First-principles data

At the r2SCAN level, In4GaAlAs6 in Cm shows a shortest In–neighbor distance in the first coordination shell of 2.622 angstrom and a maximum distance from In to its first-shell neighbors of 2.634 angstrom.